Computed values

rhombohedral Al6O in R-3m, at the lattice parameters of Ga6O
functional: DFT (PBEsol)
lowest zone-center optical phonon frequency (negative if imaginary): 51.94 cm^-1

CaScSb2 in I4/mmm
functional: PET-OMAD-S (machine-learned potential)
lowest zone-center optical phonon frequency (negative if imaginary): -54.39 cm^-1

orthorhombic ordered Ga0.25Al0.75P in Pmm2, +1.5% biaxial strain in (100), no Poisson relaxation
functional: DFT (PBEsol)
lowest zone-center optical phonon frequency (negative if imaginary): 102.3 cm^-1
average ε∞: 8.983
n_avg (long-wavelength limit, mean over directions): 2.997

LaPtGeSi in Cmcm
functional: DFT (PBEsol)
lowest zone-center optical phonon frequency (negative if imaginary): 56.07 cm^-1

trigonal ordered Ga0.5Al0.5P0.5As0.5 in P3m1, +1.5% equibiaxial strain in (0001)
functional: DFT (PBEsol)
lowest zone-center optical phonon frequency (negative if imaginary): 78.00 cm^-1

C18H16S2 in P21/c, at 4.5 GPa
functional: rVV10
lowest zone-center optical phonon frequency (negative if imaginary): 55.62 cm^-1

rhombohedral Nb2Fe3Co in R-3m
functional: MACE-MPA-0 (machine-learned potential)
lowest zone-center optical phonon frequency (negative if imaginary): 106.3 cm^-1

orthorhombic YTaN2O in Ima2
functional: MACE-MPA-0 (machine-learned potential)
lowest zone-center optical phonon frequency (negative if imaginary): 65.08 cm^-1